Simulation summary

HSE06@PBE predicts that InGaSe2 (space group P63mc) has a theoretical smallest valence-to-conduction band gap at the same k-point of 1.059 eV.
GLLB-SC predicts that a nanosheet of BiInSe3 (space group R3m) (3-layer) has a theoretical smallest valence-to-conduction band gap at the same k-point of 1.369 eV.
LAK gives layered LiCoO2 (space group R-3m) a theoretical smallest valence-to-conduction band gap at the same k-point of 2.400 eV.
PBE0@PBE gives a (001)-oriented HfOS surface (space group P2_13) (8.4 Å thick) a theoretical smallest valence-to-conduction band gap at the same k-point of 4.223 eV.